| compound | space group | theory | energy separation ΔE to the next valence band [eV] |
|---|---|---|---|
| As1 Be1 H1 Sr1 | P3m1, trigonal | r2SCAN | 0.23 |
| As1 B2 Li1 O6 | R-3, rhombohedral | r2SCAN | 0.00 |
| Ca2 S5 Sb2 | P2$_{1}$/c, monoclinic | r2SCAN+rVV10 | 0.00 |
| C$_{8}$H$_{12}$CdN$_{8}$O$_{4}$ | P2$_{1}$/c, monoclinic | r2SCAN+rVV10 | 0.00 |
| As2 Ca2 Sr1 | P-3m1, trigonal | r2SCAN+rVV10 | 0.29 |
| Cu1 Ir1 Pt1 S4 | Imma, orthorhombic | r2SCAN | 0.15 |
| C5H7BrO2Pd | P-1 | r2SCAN+rVV10 | 0.07 |
| Ca2 S3 Sn1 | Immm, orthorhombic | r2SCAN | 1.98 |